orthorhombic I₄Na₂Sn in #65
functional: DD-r2SCANH
calculated band gap E_g: 3.68 eV

SrCd2, (110) film, about 11 Å thick, with Ag for the outermost Cd
functional: DFT-PBEsol
calculated band gap E_g: 0.00 eV

rhombohedral Bi₂Sb₂Te₃ in #166, (112̄0) facet, 6.6 Å film
functional: DFT-PBEsol
calculated band gap E_g: 0.00 eV

Mg6Ga5Al in Immm, (001) surface, 6.4 Å film
functional: r2SCAN+D3(BJ)+SOC
calculated band gap E_g: 0.00 eV